Calculated properties

Task: estimate the r²SCAN+rVV10 result for Cs2CuMgCl5 (space group Cmc21).
Answer: computed minimum direct band gap 2.51 eV

Q: What does r²SCAN+rVV10 give for Sr4Bi2O (space group I4/mmm)?
A: The minimum Sr–O interatomic distance is 2.50 Å and the minimum Sr–Bi interatomic distance is 3.39 Å.

Q: What does r²SCAN give for La<sub>2</sub>CCl (space group R-3m)?
A: The interband ε<sub>2</sub> at 0.5 eV is 2.1, the interband ε<sub>2</sub> at 0.75 eV is 3.1, the interband ε<sub>2</sub> at 1 eV is 2.6, the interband ε<sub>2</sub> at 1.25 eV is 6.0, the interband ε<sub>2</sub> at 1.5 eV is 8.6 and the interband ε<sub>2</sub> at 2 eV is 4.8.

Task: estimate the HSE06 result for Mg9Ge5 (space group R-3).
Answer: computed minimum direct band gap 0.70 eV and computed band-gap energy (incl. SOC) 0.35 eV

Task: estimate the r²SCAN result for LaNi4Ga (space group Cmmm).
Answer: C<sub>44</sub> 43.1 GPa, C<sub>55</sub> 87.8 GPa and C<sub>66</sub> 45.2 GPa

Q: What does HSE06 give for BiCo<sub>2</sub>F<sub>9</sub> (space group C2)?
A: The largest absolute integrated magnetization in any Co atomic sphere is 3.18 μ_B and the largest absolute integrated magnetization in any F atomic sphere is 0.13 μ_B.

Q: What does r²SCAN give for Sc<sub>5</sub>PS<sub>4</sub> (space group Immm)?
A: The minimum Sc–P interatomic distance is 2.59 Å and the minimum Sc–S interatomic distance is 2.61 Å.

Q: What does r²SCAN+rVV10 shifted to the HSE06 gap give for C<sub>18</sub>H<sub>22</sub>CoN<sub>4</sub>O<sub>16</sub> (space group P-1)?
A: The index of refraction at 589 nm along a principal axis tilted 48° from b is 1.44, the n at 589 nm along the indicatrix axis 25° from the crystallographic c axis is 1.80 and the refractive index for 589 nm light polarised at an angle of 44° to the a-axis is 1.83.

Task: estimate the r²SCAN result for RhIr<sub>2</sub>Zn<sub>5</sub> (space group I4/mmm).
Answer: EFG tensor eigenvalue V<sub>zz</sub> for Rh 5.62 ×10²¹ V/m² and electric field gradient asymmetry η at the rhodium nucleus 0.00

Task: estimate the r²SCAN result for Ni<sub>3</sub>In<sub>2</sub>Sn (space group P6/mmm).
Answer: C<sub>11</sub> 201 GPa, C<sub>12</sub> 112 GPa, C<sub>13</sub> 64.2 GPa, C<sub>33</sub> 214 GPa and C<sub>44</sub> 51.0 GPa

Task: estimate the r²SCAN+U result for Rb<sub>2</sub>ZnMnF<sub>6</sub> (space group Fm-3m).
Answer: electric field gradient asymmetry η at the manganese nucleus 0.00, magnitude of the Mn quadrupole coupling constant 0.062 MHz, highest Mn NQR frequency 0.019 MHz, EFG tensor eigenvalue V<sub>zz</sub> for F 8.23 ×10²¹ V/m² and electric field gradient asymmetry η at the fluorine nucleus 0.00

Q: What does r²SCAN give for TiSnBi (space group Fddd)?
A: The average Bader volume of Ti is 12.7 Å³, the average Bader volume of Sn is 27.6 Å³ and the average Bader volume of Bi is 29.2 Å³.

Q: What does r²SCAN give for Hg<sub>2</sub>VO<sub>3</sub>(PO<sub>4</sub>) (space group Cm)?
A: The ΔE<sub>hull</sub> is 13 meV/atom, the crystal binding energy relative to isolated atoms is 4.36 eV atom⁻¹, the mass per unit volume is 6.47 g/cm³ and the E<sub>form</sub> (SOC) is -1.725 eV atom⁻¹.

Task: estimate the r²SCAN result for MgHf<sub>2</sub>Pd<sub>3</sub> (space group P-3m1).
Answer: volume per atom 17.5 Å^3/atom

Task: estimate the r²SCAN result for LaMgPtAl (space group Cmc2<sub>1</sub>).
Answer: Re(ε) at 633 nm 0.88 and ε″(633 nm) 22

Q: What does r²SCAN give for CoNi7Pt4 (space group P-1)?
A: The net magnetization is 0.72 T and the spin polarization at the Fermi level is -66 %.